DFT results

| formula | space group | system | method | remark | result |
|---|---|---|---|---|---|
| Sn<sub>2</sub>O(SO<sub>4</sub>) | P-42<sub>1</sub>c | nitrogen substituting for oxygen, site 8e at 0.17 0.19 0.65 | r2SCAN with HSE06 band edges | further charges may be stable | transition level above valence band (+1/-1) 1.13 eV; transition level below conduction band (+1/-1) 3.46 eV |
| AlVO4 | P-1 | F on O's site, site 2i at 0.25 0.8 0.53 | r2SCAN with HSE06 band edges | further charges may be stable | unpaired electrons (charge +1) 0.00; unpaired electrons (charge 0) 1 |
| Ca<sub>3</sub>Cu<sub>2</sub>Zn<sub>2</sub>As<sub>4</sub> | P-3m1 | (0001) surface plane, top layer Zn, then As, from the bulk band edges | r2SCAN | - | ionization potential 3.76 eV |
| monoclinic Ga<sub>2</sub>O<sub>3</sub> | - | lithium–tin defect pair (Li<sub>Ga</sub>–Sn<sub>Ga</sub>) | HSE06 | - | transition level above valence band (+2/+1) 0.79 eV; transition level below conduction band (+2/+1) 3.40 eV; transition level above valence band (+1/0) 1.00 eV; transition level below conduction band (+1/0) 3.18 eV; transition level above valence band (0/-1) 1.18 eV; transition level below conduction band (0/-1) 3.00 eV |